GeOsS (P2₁2₁2₁, orthorhombic), carriers: electrons by HSE06 with spin-orbit coupling where it matters, at 300 K → density-of-states mass of the electrons in HSE06 1.62 mₑ
BaCu2O2 (I41/amd), temperature: 300 by r2SCAN+U → lattice thermal conductivity along c at 300 K by the Boltzmann equation in r2SCAN+U 2.49 W/(m K)